First-principles data

Crystal & Space group & Functional & Number of electrons in occupied 5p states per In atom & Centre of gravity of the occupied In 5p states with respect to the Fermi energy [eV] \\
\hline
Y5CuIn4 & P4/mmm & r²SCAN & 2.3 & -2.17 \\